Hf₂N₂IBr, freestanding sheet by HSE06@PBE (remark: doubtful) => ionization potential 5.80 eV